Computed values

* YPt2Ge2 (P4/nmm): DFT (r2SCAN) ρ × λ (worst axis) 25.6 ×10⁻¹⁶ Ω m²
* Hf2CrFe3 (R-3m): DFT (r2SCAN) ρ × λ (worst axis) 34.3 ×10⁻¹⁶ Ω m²